Computed values

At the optB88-vdW//r2SCAN+rVV10 level, the reaction Ru(dmbd)(CO)3 → Ru(dmbd)(CO)2* + CO* (Ru(dmbd)(CO)3 = tricarbonyl(2,3-dimethylbutadiene)ruthenium) at a full inhibitor layer of 3-hexyne (bound by hexyne → C6H9* + ½ H2; 2.7 per nm²) on clean Cu(111) (1.48 nm² cell) (remark: not checked against measurements) shows an energy of the transition state with respect to the separated reactants of 0.99 eV, an activation barrier relative to the adsorbed state of 1.76 eV and an adsorbed-product state energy with respect to the isolated reactants of 0.14 eV. At the PBE0-D3(BJ)//ωB97X-D3(BJ) level, the gas-phase dissociative ionization e⁻ + GePhCl3 → GeCl3⁺ + Ph + 2 e⁻ (remark: not checked against measurements) shows a thermochemical threshold E_th(0 K) of 12.14 eV. At the PBEsol + dilute-defect thermodynamics level, orthorhombic YSi [Cmcm] (0.2 at.% excess Y) (remark: the same calculation in r2SCAN missed its lab check on diffusion in compounds; a lower path may exist) shows a sum of effective vacancy formation and migration energies for Si vacancy diffusion along b at 300 °C of 4.86 eV, a sum of effective vacancy formation and migration energies for Y vacancy diffusion along b at 300 °C of 6.73 eV, an apparent b-axis diffusion activation energy at 300 °C, Si antisite–vacancy complex mechanism, formation plus migration of 11.56 eV, an apparent b-axis diffusion activation energy at 300 °C, Y antisite–vacancy complex mechanism, formation plus migration of 4.19 eV, an effective activation energy for divacancy-mediated diffusion along the b axis at 300 °C (formation + migration) of 5.65 eV and an E_a^eff (Si_i, b axis, 300 °C), formation + migration of 5.98 eV. At the r²SCAN level, Zr_Si–Oᵢ in α-quartz SiO₂ (charge -2, atom: Zr with 5 O at 1.96 to 2.04 Å, part of the defect) shows a ground-state Bader charge of Zr of 2.68 e. At the r2SCAN+rVV10 level, the reaction AsH3(g) → AsH2* + H* (dissociative adsorption) at the two atoms of one dimer (bare Si and bare Si) on clean Si(001)-2×1, with one Ga atom just under the site (2.36 nm² cell) (remark: this method missed its lab check on barriers; the adsorbed state is at another site) shows an E_a from the adsorbed state of 0.59 eV. At the transition-state theory on ωB97M(2)//PBE0-D3(BJ) level, the gas-phase reaction Ni(dmap)2 + HF → NiF(dmap) + Hdmap (dmap: 1-dimethylamino-2-propoxo) (remark: not checked against measurements; the saddle lies below the separated products; far from the other functionals; a ground state's spin is unsure; the reactants first form a complex; the products need a change of spin; the barrier from the reactants' complex may be much higher) shows a log10 of the effective first-order rate constant in s⁻¹ for 100 Pa of coreactant at 200 °C of -0.6, a log10 of the effective first-order rate constant in s⁻¹ for 100 Pa of coreactant at 300 °C of 1.5 and a log10 of the effective first-order rate constant in s⁻¹ for 100 Pa of coreactant at 400 °C of 2.0. At the RPBE//rev-vdW-DF2 level, the surface reaction Pt(PF₃)₄(a) → Pt(PF₃)₃(a) + PF₃(a) over Si-terminated PtSi(011) (axes b < a < c) (remark: DFT didn't follow the whole path) shows a transition-state level on the energy profile, with the gas-phase reactant as zero of 1.40 eV. At the HISS level, the point defect Au_Hf in monoclinic HfO₂ (net spin 1 μB at charge -2 and 0 μB at charge -3) (remark: it has rearranged away from the named sites; this method missed its lab check) shows a (3−/2−) thermodynamic transition level above the valence band edge of 4.33 eV and a (3−/2−) thermodynamic transition level below the conduction band edge of 2.24 eV. According to RPBE//rev-vdW-DF2, the reaction SiH2OC(CF3)(CHC(CF3)(O))* → hfac* + SiH2* on Ru(0001) (hfac: hexafluoroacetylacetonate) (remark: not checked against measurements) has a surface reaction energy ΔE, each adsorbate in its own cell of -0.08 eV. According to transition-state theory on HSE06-D3(BJ)//r2SCAN+rVV10, the reaction SbH3(g) → SbH2* + H* (dissociative adsorption) at two bonded surface atoms (bare Ge and bare Ge) on otherwise H-covered Ge(110) (1.36 nm² cell) (remark: r2SCAN+rVV10 missed its lab check on barriers) has a log₁₀ of the rate of crossing the barrier from the gas, per free site, in s⁻¹, at p = 1 Torr and T = 300 °C of 4.2, a log₁₀ of the rate of crossing the barrier from the gas, per free site, in s⁻¹, at p = 1 Torr and T = 400 °C of 3.9, a log₁₀ of the rate of crossing the barrier from the gas, per free site, in s⁻¹, at p = 1 Torr and T = 500 °C of 3.7, a base-10 logarithm of the rate constant (s⁻¹) at 300 °C, with the adsorbed state as the initial state of 7.5, a base-10 logarithm of the rate constant (s⁻¹) at 400 °C, with the adsorbed state as the initial state of 8.3 and a base-10 logarithm of the rate constant (s⁻¹) at 500 °C, with the adsorbed state as the initial state of 8.8. At the r²SCAN level, a Ga atom (bonded to 5 O; 3.53 Å from the defect) at interstitial H (charge -1; as H on metal; nearest metals In at 1.8 Å, Ga at 2.2 Å, Ga at 2.7 Å, Zn at 3.1 Å and In at 3.1 Å) in amorphous 1:2:1 indium-gallium-zinc oxide (remark: such values missed their lab check; a learned potential made the glass; usually not the lowest form at this charge) shows a gallium-71 quadrupolar coupling C_Q of 12.7 MHz and an asymmetry parameter of the nuclear quadrupole interaction of 0.78. At the harmonic transition-state theory on rev-vdW-DF2 level, the surface reaction MoO₂Cl₂_ads → MoOCl₂_ads + O_ads on Mo(110) with 10.7 × 10¹⁴ cm⁻² of preadsorbed O (1.12 nm² cell) (remark: this method missed its lab check on clean surfaces' barriers; the layer rearranges into a higher form than its reference, and a lower one may exist; an adsorbed state may be short-lived; it may split as it lands; the layer has a lower arrangement that the search missed; the barrier may be far too high, as the path may not begin at the reactant's lowest pose; may be too fast, as any rise to the separated fragments isn't counted) shows a log10(k_f/s⁻¹) at 200 °C of 5.7, a log10(k_f/s⁻¹) at 300 °C of 6.9 and a log10(k_f/s⁻¹) at 400 °C of 7.7. At the r2SCAN-D4//ωB97X-D3(BJ) level, the reactant complex of the gas-phase protolysis NbI5 + HCOOH → Nb(HCOO)I4 + HI (singlet) (remark: not checked against measurements) shows a ΔH(298 K) relative to separated reactants of -61.0 kJ mol⁻¹. At the optB88-vdW//rev-vdW-DF2 level, the bimolecular surface reaction of IrCl₃ and BH₂ adsorbates to IrCl₂ and BH₂Cl adsorbates on the (111) face of iridium (remark: the same calculation in rev-vdW-DF2 missed its lab check; only an estimate, as no saddle converged; further bonds break past the saddle) shows an E_TS − E_IS, with the reactants adsorbed separately as the initial state of 0.43 eV. According to r2SCAN+rVV10, the reaction SiH3* → SiH2* + H* (decomposition of an adsorbed fragment; the group's H moves to a surface Si atom that is two bonds from its site) at two neighbouring atoms of a step's edge (Si-SiH3 and bare Si) on otherwise H-passivated 4H-SiC(0001̄) surface with bilayer-high steps (2.62 nm² cell) has a R(H-Si) in the transition-state geometry, new bond of 1.84 Å, a transition-state interatomic distance of the Si–H bond broken in the reaction of 1.76 Å and a ν_i(TS), lower bound of 1027 cm⁻¹. At the transition-state theory on r2SCAN+rVV10 (no better than guessing on published processes) level, the initial uptake of MoO2Br2 with no inhibitor on bare Mo(110) versus amorphous Si₃N₄ with surface densities of 4.3 nm⁻² NH₂ and 4.3 nm⁻² NH (precursor at 10 Pa) (remark: this method missed its lab check on sticking probabilities; first steps on ideal surfaces, not a film's selectivity; one patch of a glass that a learned potential made; the slab has a lower form; this approach missed its lab check on selectivity; uptake on Mo(110) may be too high) shows an orders of magnitude by which uptake on Mo(110) is faster than on Si₃N₄ at 250 °C of 0.0, an orders of magnitude by which uptake on Mo(110) is faster than on Si₃N₄ at 400 °C of 0.0 and an orders of magnitude by which uptake on Mo(110) is faster than on Si₃N₄ at 550 °C of 0.2. According to optB88-vdW//rev-vdW-DF2, BO on tetragonal WSi₂(112) with Si termination (remark: the same calculation in rev-vdW-DF2 missed its lab check) has a formation energy w.r.t. BH₃(g) + H₂O(g) + H₂(g) of -1.72 eV. According to r2SCAN+rVV10, Hf(NMe2)4 adsorbed on fluorinated wurtzite ZnO(10-10), with 11.9 F per nm² (coverage 0.50 per nm², intact) (remark: the surface is metastable, as it has a lower form; a bond of the surface opens) has a length of the shortest adsorbate-to-surface Hf-F bond of 2.16 Å, a length of the shortest adsorbate-to-surface N-Zn bond of 1.94 Å, a largest adsorption-induced change in Hf-N bond length of 0.241 Å and a largest adsorption-induced change in C-N bond length of 0.036 Å. At the r2SCAN+rVV10 level, the reaction SiH4(g) + Cl* → SiH3* + HCl(g) (exchange with a surface group; the two bonds swap partners) at a surface Si atom on Si(110)-Cl surface (1.25 nm² cell) (remark: includes the strain of a crowded layer) shows a d(Si–Si) at the TS (bond formed) of 2.69 Å, a R(H-Cl) in the transition-state geometry, new bond of 1.52 Å, a transition-state interatomic distance of the Si–H bond broken in the reaction of 1.88 Å, a transition-state interatomic distance of the Si–Cl bond broken in the reaction of 3.10 Å and a ν_i(TS), lower bound of 280 cm⁻¹. According to r2SCAN+rVV10//rev-vdW-DF2, the reaction Mo(N(CH3)2)3(NH)* + H* → Mo(N(CH3)2)2(NH)* + HN(CH3)2* on Mo/N-terminated β-Mo2N(001) (remark: the same calculation in rev-vdW-DF2 missed its lab check; the saddle is only one stage's, and another may be higher; DFT didn't follow the whole path) has an E_TS − E_IS, with the reactants adsorbed separately as the initial state of 1.34 eV. At the r2SCAN+rVV10//rev-vdW-DF2 level, the decomposition of chemisorbed or physisorbed CH₃F to surface-bound CH₃ and F on Ni/Si-terminated NiSi(111) (remark: not checked against measurements) shows a surface reaction energy ΔE, each adsorbate in its own cell of -3.46 eV. According to HSE06 on r2SCAN geometries, a Ga atom (bonded to 4 O; 3.52 Å from the defect) at an O vacancy (charge +2; the missing O was bonded to 1 In and 2 Ga; nearest metals Ga at 1.9 Å, Ga at 2.0 Å, In at 2.4 Å, Ga at 3.3 Å and Ga at 3.5 Å) in a-InGaZnO₄ at a low density of 4.75 g/cm³ (remark: such values missed their lab check; a learned potential made the glass) has a gallium-71 quadrupolar coupling C_Q of -36.7 MHz. At the r²SCAN level, the Σ13 (31-40) twin boundary in WC-type MoP shows a largest cavity radius, center to nearest nucleus of 2.16 Å. At the r2SCAN-D4//ωB97X-D3(BJ) level, the gas-phase dissociative ionization e⁻ + GaMe3(AsH3) → GaMe2(AsH3)⁺ + CH3 + 2 e⁻ (remark: not checked against measurements) shows a thermochemical threshold E_th(0 K) of 8.32 eV. At the r²SCAN level, the Σ11 (441)/(-2-25)[1-10] asymmetric tilt grain boundary in CsCl-type RhAl shows a closest Al-Al approach of 2.80 Å, a shortest aluminum-rhodium distance of 2.31 Å and a closest Rh-Rh approach of 2.55 Å. At the r2SCAN+rVV10 level, an adsorbed P monomer on graphene (remark: not checked against measurements; functionals disagree on its spin) shows an adatom adsorption energy E_ads (gas-phase atom as zero, negative if bound) of -0.135 eV. According to HSE06 at r2SCAN's lattice, Si_Al–Sr_La in rhombohedral perovskite LaAlO₃ (charge 0, C1 symmetry, atom: the defect's Si, with 6 O as neighbours) has an ω_E (stiffest axis, all other atoms clamped) of 495 cm⁻¹. According to r2SCAN on HSE06 geometries, V_O–Hᵢ in hafnon (HfSiO₄) (charge 0, spin 1/2, about Cs symmetry, nucleus: Hf with 7 O at 2.12 to 2.25 Å, with the most spin) (remark: hardly checked against measurements for such a metal; this charge is never the stable one; the orbital term is left out, and may be large; the isotropic part lacks core polarization) has an isotropic component of the ¹⁷⁷Hf hyperfine tensor of 61.4 MHz and a dipolar ¹⁷⁷Hf hyperfine coupling constant T (A∥ = a_iso + 2T) of 8.12 MHz. According to rev-vdW-DF2//r2SCAN+rVV10, the reaction RuO3(OH)* + H2 → (RuO3(OH)·H2)* (with its H-H bond parted) on amorphous Al2O3 with 7.2 OH per nm², carrying the product of O-H* + RuO4 → O-RuO3(OH)* (1.11 nm² cell) (remark: not checked against measurements; one patch of a glass that a learned potential made; the slab has a lower form) has an activation barrier relative to the adsorbed state of 0.15 eV, an energy of the transition state with respect to the separated reactants of 0.04 eV and an adsorbed-product state energy with respect to the isolated reactants of -3.10 eV. According to B2GP-PLYP-D3(BJ)//ωB97X-D3(BJ), the reaction GaHI₂(g) + e⁻ → GaHI⁺(g) + I(g) + 2e⁻ (remark: not checked against measurements) has a thermochemical threshold E_th(0 K) of 10.19 eV. At the r2SCAN+rVV10 level, benzene adsorbed on Si0.5Ge0.5(100)-(2×1), with one H on each dimer atom (coverage 0.82 per nm², intact) (remark: not checked against measurements; one random arrangement of the alloy) shows an adsorbate binding energy E_b (more negative = stronger binding) of -0.28 eV. According to rev-vdW-DF2, CH₃C(CH₃)NCH(ads) on CoSi₂(111) with Si termination has a d(C_ads–Si_surf), shortest of 1.92 Å, a d(C_ads–Co_surf), shortest of 2.02 Å, a d(N_ads–Si_surf), shortest of 1.91 Å, a longest carbon-nitrogen bond length in the adsorbate of 1.44 Å and a C–C bond distance in the adsorbate of 1.49 Å.